Calculated properties

intermetallic VZn3 (Cmcm, #63) was studied in vdW-DF-cx (remark: doubtful: it includes the strain energy of another functional's geometry), where its energy relative to the Pm-3m phase equals 110.6 meV/atom.
Within PET-OMat-S (machine-learned potential), ReO3 (P6322) is found to have an energy relative to the Pm-3m phase of 102.4 meV/atom.
the lutetium fluoride LuF3 (P-3m1, #164) was studied in r2SCAN, where its energy relative to the Pm-3m phase equals -14.04 meV/atom.
the potassium tantalum oxide KTaO3 (Cmmm, #65) was studied in LDA, where its energy relative to the Pm-3m phase equals 57.48 meV/atom.